{"formula": "the reaction H2O* → OH* + H* on Cu(111)", "xc": "harmonic transition-state theory on optB88-vdW//rev-vdW-DF2", "remark": "the same calculation in rev-vdW-DF2 missed its lab check on barriers", "log10(k1/s⁻¹), forward step, T = 200 °C": 0.8, "log10(k1/s⁻¹), forward step, T = 300 °C": 2.8, "log10(k1/s⁻¹), forward step, T = 400 °C": 4.3, "log10 of the site-normalized backward rate constant in s⁻¹ at unit coverages, 300 °C": 3.9, "reactive sticking coefficient at 300 °C (log10)": -9.1}
{"formula": "RhF₅* → RhF₄* + F* on Al/Rh-terminated RhAl(110)", "xc": "harmonic transition-state theory on RPBE//rev-vdW-DF2", "log10(k1/s⁻¹), forward step, T = 200 °C": 12.2, "log10(k1/s⁻¹), forward step, T = 300 °C": 12.2, "log10(k1/s⁻¹), forward step, T = 400 °C": 12.3, "log10 of the site-normalized backward rate constant in s⁻¹ at unit coverages, 300 °C": 0.6}
{"formula": "the reaction SiHCl* → SiH* + Cl* on Si-terminated PtSi(011) (axes b < a < c)", "xc": "harmonic transition-state theory on rev-vdW-DF2", "remark": "this method missed its lab check on barriers", "log10(k1/s⁻¹), forward step, T = 200 °C": 8.4, "log10(k1/s⁻¹), forward step, T = 300 °C": 9.1, "log10(k1/s⁻¹), forward step, T = 400 °C": 9.6, "log10 of the site-normalized backward rate constant in s⁻¹ at unit coverages, 300 °C": 5.6}
{"formula": "the reaction SiH2F* → SiH2* + F* on Ru/Si-terminated CsCl-type RuSi(110)", "xc": "harmonic transition-state theory on r²SCAN+rVV10//rev-vdW-DF2", "remark": "the same calculation in rev-vdW-DF2 missed its lab check on barriers", "log10(k1/s⁻¹), forward step, T = 200 °C": 2.2, "log10(k1/s⁻¹), forward step, T = 300 °C": 4.2, "log10(k1/s⁻¹), forward step, T = 400 °C": 5.4, "log10 of the site-normalized backward rate constant in s⁻¹ at unit coverages, 300 °C": 13.0}
{"formula": "cyclo[CH(O)CHCHCHCHCH]* → C₆H₆* + O* on Mo(110)", "xc": "harmonic transition-state theory on r²SCAN+rVV10//rev-vdW-DF2", "remark": "the same calculation in rev-vdW-DF2 missed its lab check on barriers", "log10(k1/s⁻¹), forward step, T = 200 °C": 11.4, "log10(k1/s⁻¹), forward step, T = 300 °C": 11.7, "log10(k1/s⁻¹), forward step, T = 400 °C": 11.9, "log10 of the site-normalized backward rate constant in s⁻¹ at unit coverages, 300 °C": -6.3}
{"formula": "reaction cyclo[CH2CH2CH2CHCH2CH2CHCH]* → cod* + H* on Al/Ir-terminated IrAl(110)", "case": "cod: 1,5-cyclooctadiene", "xc": "harmonic transition-state theory on rev-vdW-DF2", "remark": "this method missed its lab check on barriers; the barrier may be too low, as DFT didn't follow the whole path", "log10(k1/s⁻¹), forward step, T = 200 °C": 7.1, "log10(k1/s⁻¹), forward step, T = 300 °C": 8.2, "log10(k1/s⁻¹), forward step, T = 400 °C": 8.9, "log10 of the site-normalized backward rate constant in s⁻¹ at unit coverages, 300 °C": 1.5}
{"formula": "CH₃NH₂* → CH₂NH₂* + H* on Co/Si-terminated CoSi(100)", "xc": "harmonic transition-state theory on optB88-vdW//rev-vdW-DF2", "remark": "the same calculation in rev-vdW-DF2 missed its lab check on barriers", "log10(k1/s⁻¹), forward step, T = 200 °C": 1.2, "log10(k1/s⁻¹), forward step, T = 300 °C": 3.1, "log10(k1/s⁻¹), forward step, T = 400 °C": 4.4, "log10 of the site-normalized backward rate constant in s⁻¹ at unit coverages, 300 °C": 6.8, "reactive sticking coefficient at 300 °C (log10)": -1.8}
{"formula": "cyclo[CCCHCHCH]* → CCHCHCHC* on the Al-terminated (110) slab of Al₃Ta", "xc": "harmonic transition-state theory on rev-vdW-DF2", "remark": "this method missed its lab check on barriers", "log10(k1/s⁻¹), forward step, T = 200 °C": 5.2, "log10(k1/s⁻¹), forward step, T = 300 °C": 6.6, "log10(k1/s⁻¹), forward step, T = 400 °C": 7.6, "300 °C reverse rate constant, log10(k/s⁻¹)": 9.4}
{"formula": "CH₂C(C)CH* dissociation to CH₂CC* + CH* on RuAl(100)-Al", "xc": "harmonic transition-state theory on RPBE//rev-vdW-DF2", "log10(k1/s⁻¹), forward step, T = 200 °C": 1.3, "log10(k1/s⁻¹), forward step, T = 300 °C": 3.5, "log10(k1/s⁻¹), forward step, T = 400 °C": 5.1, "log10 of the site-normalized backward rate constant in s⁻¹ at unit coverages, 300 °C": 2.9}
{"formula": "the reaction SiBr2N(CH3)2* → N(CH3)2* + SiBr2* on Si-terminated tetragonal WSi2(112)", "xc": "harmonic transition-state theory on optB88-vdW//rev-vdW-DF2", "remark": "the same calculation in rev-vdW-DF2 missed its lab check on barriers", "log10(k1/s⁻¹), forward step, T = 200 °C": 11.6, "log10(k1/s⁻¹), forward step, T = 300 °C": 11.8, "log10(k1/s⁻¹), forward step, T = 400 °C": 12.1, "log10 of the site-normalized backward rate constant in s⁻¹ at unit coverages, 300 °C": 10.2}
{"formula": "elementary step Co(PF₃)* + * → Co* + PF₃* on Co(0001)", "xc": "harmonic transition-state theory on RPBE//rev-vdW-DF2", "remark": "a bond is so stretched that an adsorbate may be little more than its pieces; a ligand is bound by another atom than usual; no saddle, as the path falls straight to the products", "log10(k1/s⁻¹), forward step, T = 200 °C": 13.0, "log10(k1/s⁻¹), forward step, T = 300 °C": 12.9, "log10(k1/s⁻¹), forward step, T = 400 °C": 12.8}
{"formula": "CH₃C(C)CHC(CH₃)CHO* → CH₃C(C)CC(CH₃)CHO* + H* on Ru(101̄1)", "xc": "harmonic transition-state theory on optB88-vdW//rev-vdW-DF2", "remark": "the same calculation in rev-vdW-DF2 missed its lab check on barriers", "log10(k1/s⁻¹), forward step, T = 200 °C": 6.3, "log10(k1/s⁻¹), forward step, T = 300 °C": 7.6, "log10(k1/s⁻¹), forward step, T = 400 °C": 8.4, "log10 of the site-normalized backward rate constant in s⁻¹ at unit coverages, 300 °C": 5.0}
{"formula": "reaction Ni(acac)* → Ni* + acac* on Al/Ni-terminated NiAl(110)", "case": "acac: acetylacetonate", "xc": "harmonic transition-state theory on optB88-vdW//rev-vdW-DF2", "remark": "the same calculation in rev-vdW-DF2 missed its lab check on barriers", "log10(k1/s⁻¹), forward step, T = 200 °C": 6.9, "log10(k1/s⁻¹), forward step, T = 300 °C": 7.9, "log10(k1/s⁻¹), forward step, T = 400 °C": 8.7, "log10 of the site-normalized backward rate constant in s⁻¹ at unit coverages, 300 °C": 9.3}
{"formula": "Ti(C₂H₅)(CH₃)Cl₂* → Ti(CH₃)Cl₂* + C₂H₅* on the Al-terminated γ-TiAl (110) surface", "xc": "harmonic transition-state theory on r²SCAN+rVV10//rev-vdW-DF2", "remark": "the same calculation in rev-vdW-DF2 missed its lab check on barriers; the energy of spin polarization is rev-vdW-DF2's; the slab's lower magnetic state isn't used", "log10(k1/s⁻¹), forward step, T = 200 °C": 6.1, "log10(k1/s⁻¹), forward step, T = 300 °C": 7.4, "log10(k1/s⁻¹), forward step, T = 400 °C": 8.4, "log10 of the site-normalized backward rate constant in s⁻¹ at unit coverages, 300 °C": 9.9}
{"formula": "CH₂NCH₂* → CH₂NCH* + H* on Ir(111)", "xc": "harmonic transition-state theory on r²SCAN+rVV10//rev-vdW-DF2", "remark": "the same calculation in rev-vdW-DF2 missed its lab check on barriers", "log10(k1/s⁻¹), forward step, T = 200 °C": 8.9, "log10(k1/s⁻¹), forward step, T = 300 °C": 9.6, "log10(k1/s⁻¹), forward step, T = 400 °C": 10.2, "log10 of the site-normalized backward rate constant in s⁻¹ at unit coverages, 300 °C": 6.3}
{"formula": "the reaction CH3NH* → CH3* + NH* on Al/Co-terminated CoAl(110)", "xc": "harmonic transition-state theory on rev-vdW-DF2", "remark": "this method missed its lab check on barriers", "log10(k1/s⁻¹), forward step, T = 200 °C": 0.3, "log10(k1/s⁻¹), forward step, T = 300 °C": 2.6, "log10(k1/s⁻¹), forward step, T = 400 °C": 4.2, "log10 of the site-normalized backward rate constant in s⁻¹ at unit coverages, 300 °C": -4.1}
{"formula": "reaction Ni(iPr-amd)* + H* → Ni* + HiPr-amd* on Ni-terminated δ-Ni2Si(100) (axes b < a < c)", "case": "HiPr-amd: N,N'-diisopropylacetamidine, iPr-amd: N,N'-diisopropylacetamidinate", "xc": "harmonic transition-state theory on optB88-vdW//rev-vdW-DF2", "remark": "the same calculation in rev-vdW-DF2 missed its lab check on barriers; the saddle is only one stage's, and another may be higher; DFT didn't follow the whole path", "log10 of the forward rate constant in s⁻¹ at 200 °C, per site at unit coverages": 2.2, "log10 of the forward rate constant in s⁻¹ at 300 °C, per site at unit coverages": 4.3, "log10 of the forward rate constant in s⁻¹ at 400 °C, per site at unit coverages": 5.7, "log10 of the site-normalized backward rate constant in s⁻¹ at unit coverages, 300 °C": 5.2}
{"formula": "reaction TaHCp2* → TaCp2* + H* on Si-terminated TaSi2(10-12)", "xc": "harmonic transition-state theory on r²SCAN+rVV10//rev-vdW-DF2", "remark": "the same calculation in rev-vdW-DF2 missed its lab check on barriers; the barrier may be too low, as DFT didn't follow the whole path; the barrier may be far too high, as the path may not begin at the reactant's lowest pose", "log10(k1/s⁻¹), forward step, T = 200 °C": 4.3, "log10(k1/s⁻¹), forward step, T = 300 °C": 5.7, "log10(k1/s⁻¹), forward step, T = 400 °C": 6.8, "log10 of the site-normalized backward rate constant in s⁻¹ at unit coverages, 300 °C": 5.7}
{"formula": "SiHOC(CH₃)(CHC(CH₃)(O))(a) fragmentation to acac(a) + SiH(a) on (011)-oriented, Si-terminated RhSi (MnP type, axes chosen so that b < a < c)", "case": "acac: acetylacetonate", "xc": "harmonic transition-state theory on r²SCAN+rVV10//rev-vdW-DF2", "remark": "the same calculation in rev-vdW-DF2 missed its lab check on barriers", "log10(k1/s⁻¹), forward step, T = 200 °C": -2.1, "log10(k1/s⁻¹), forward step, T = 300 °C": 0.9, "log10(k1/s⁻¹), forward step, T = 400 °C": 2.9, "log10 of the site-normalized backward rate constant in s⁻¹ at unit coverages, 300 °C": 9.3}
{"formula": "the reaction SiF2I* → SiF2* + I* on Si-terminated CoSi2(111)", "xc": "harmonic transition-state theory on optB88-vdW//rev-vdW-DF2", "remark": "the same calculation in rev-vdW-DF2 missed its lab check on barriers", "log10(k1/s⁻¹), forward step, T = 200 °C": 11.2, "log10(k1/s⁻¹), forward step, T = 300 °C": 11.4, "log10(k1/s⁻¹), forward step, T = 400 °C": 11.6, "log10 of the site-normalized backward rate constant in s⁻¹ at unit coverages, 300 °C": 9.4}
{"formula": "the reaction SiHBr2* → SiBr2* + H* on Si-terminated C54-TiSi2(111)", "xc": "harmonic transition-state theory on rev-vdW-DF2", "remark": "this method missed its lab check on barriers", "log10(k1/s⁻¹), forward step, T = 200 °C": 10.3, "log10(k1/s⁻¹), forward step, T = 300 °C": 10.7, "log10(k1/s⁻¹), forward step, T = 400 °C": 11.0, "log10 of the site-normalized backward rate constant in s⁻¹ at unit coverages, 300 °C": 9.7}
{"formula": "*NiCl₂ + *SiCl₃ → *NiCl + *SiCl₄ on Si-terminated NiSi₂(111)", "xc": "harmonic transition-state theory on RPBE//rev-vdW-DF2", "remark": "a lower minimum lies just before the saddle; only an estimate, as no saddle converged; further bonds break past the saddle", "log10 of the forward rate constant in s⁻¹ at 200 °C, per site at unit coverages": 2.7, "log10 of the forward rate constant in s⁻¹ at 300 °C, per site at unit coverages": 4.2, "log10 of the forward rate constant in s⁻¹ at 400 °C, per site at unit coverages": 5.3}
{"formula": "reaction Rh(cod)(Cp)* + O* → Rh(cod)* + cyclo[CH(O)CHCHCHCH]* on Rh(111)", "case": "cod: 1,5-cyclooctadiene", "xc": "harmonic transition-state theory on optB88-vdW//rev-vdW-DF2", "remark": "the same calculation in rev-vdW-DF2 missed its lab check on barriers; only an estimate, as no saddle converged", "log10 of the forward rate constant in s⁻¹ at 200 °C, per site at unit coverages": 2.6, "log10 of the forward rate constant in s⁻¹ at 300 °C, per site at unit coverages": 4.4, "log10 of the forward rate constant in s⁻¹ at 400 °C, per site at unit coverages": 5.6, "log10 of the site-normalized backward rate constant in s⁻¹ at unit coverages, 300 °C": -5.1}
{"formula": "reaction Mo(CO)* → Mo* + CO* on Si-terminated hexagonal MoSi2(10-11)", "xc": "harmonic transition-state theory on RPBE//rev-vdW-DF2", "remark": "an earlier saddle may be higher", "log10(k1/s⁻¹), forward step, T = 200 °C": -2.0, "log10(k1/s⁻¹), forward step, T = 300 °C": 0.5, "log10(k1/s⁻¹), forward step, T = 400 °C": 2.3, "log10 of the site-normalized backward rate constant in s⁻¹ at unit coverages, 300 °C": 4.4}
{"formula": "elementary step Ti(NH)F₃* + H* → Ti(NH)F₂* + HF* on N/Ti-terminated TiN(100)", "xc": "harmonic transition-state theory on RPBE//rev-vdW-DF2", "remark": "freeing the products takes more than this barrier; only an estimate, as no saddle converged; a reactant or product has no intact minimum", "log10 of the forward rate constant in s⁻¹ at 200 °C, per site at unit coverages": -3.6, "log10 of the forward rate constant in s⁻¹ at 300 °C, per site at unit coverages": -0.6, "log10 of the forward rate constant in s⁻¹ at 400 °C, per site at unit coverages": 1.5}
{"formula": "CHCNH₂* → CCNH₂* + H* on Ni/Si-terminated NiSi(111)", "xc": "harmonic transition-state theory on optB88-vdW//rev-vdW-DF2", "remark": "the same calculation in rev-vdW-DF2 missed its lab check on barriers", "log10(k1/s⁻¹), forward step, T = 200 °C": -5.5, "log10(k1/s⁻¹), forward step, T = 300 °C": -2.3, "log10(k1/s⁻¹), forward step, T = 400 °C": 0.0, "log10 of the site-normalized backward rate constant in s⁻¹ at unit coverages, 300 °C": -0.1, "reactive sticking coefficient at 300 °C (log10)": 0.0}
{"formula": "cyclo[C(CHCH₃)CHCHCHCH]_ads → cyclo[C(CHCH₂)CHCHCHCH]_ads + H_ads at the nickel (111) surface", "xc": "harmonic transition-state theory on r²SCAN+rVV10//rev-vdW-DF2", "remark": "the same calculation in rev-vdW-DF2 missed its lab check on barriers", "log10(k1/s⁻¹), forward step, T = 200 °C": 9.6, "log10(k1/s⁻¹), forward step, T = 300 °C": 10.1, "log10(k1/s⁻¹), forward step, T = 400 °C": 10.6, "log10 of the site-normalized backward rate constant in s⁻¹ at unit coverages, 300 °C": 5.9, "reactive sticking coefficient at 300 °C (log10)": 0.0}
{"formula": "CNH* → CN* + H* on Al/Sc-terminated Al₃Sc(111)", "xc": "harmonic transition-state theory on RPBE//rev-vdW-DF2", "log10(k1/s⁻¹), forward step, T = 200 °C": 8.1, "log10(k1/s⁻¹), forward step, T = 300 °C": 9.2, "log10(k1/s⁻¹), forward step, T = 400 °C": 9.9}
{"formula": "the reaction SiI3OH* → SiI3* + OH* on Si-terminated Mo3Si(110)", "xc": "harmonic transition-state theory on r²SCAN+rVV10//rev-vdW-DF2", "remark": "the same calculation in rev-vdW-DF2 missed its lab check on barriers; DFT didn't follow the whole path", "log10(k1/s⁻¹), forward step, T = 200 °C": -2.2, "log10(k1/s⁻¹), forward step, T = 300 °C": 0.5, "log10(k1/s⁻¹), forward step, T = 400 °C": 2.3, "log10 of the site-normalized backward rate constant in s⁻¹ at unit coverages, 300 °C": 0.5, "reactive sticking coefficient at 300 °C (log10)": 0.0}
{"formula": "the reaction CH3CH(CH3)O* → CH3CHCH3* + O* on Al-terminated Al3Ti(110)", "xc": "harmonic transition-state theory on RPBE//rev-vdW-DF2", "remark": "the barrier may be too low, as DFT didn't follow the whole path", "log10(k1/s⁻¹), forward step, T = 200 °C": 4.5, "log10(k1/s⁻¹), forward step, T = 300 °C": 6.1, "log10(k1/s⁻¹), forward step, T = 400 °C": 7.2, "log10 of the site-normalized backward rate constant in s⁻¹ at unit coverages, 300 °C": 0.5}
{"formula": "elementary step MoO₂Cl₂(ads) + Si(ads) → MoO₂Cl(ads) + SiCl(ads) on the Si-terminated (110) surface of Mo₅Si₃", "xc": "harmonic transition-state theory on r²SCAN+rVV10//rev-vdW-DF2", "remark": "the same calculation in rev-vdW-DF2 missed its lab check on barriers; a lower minimum lies just before the saddle", "log10 of the forward rate constant in s⁻¹ at 200 °C, per site at unit coverages": 7.0, "log10 of the forward rate constant in s⁻¹ at 300 °C, per site at unit coverages": 8.3, "log10 of the forward rate constant in s⁻¹ at 400 °C, per site at unit coverages": 9.1}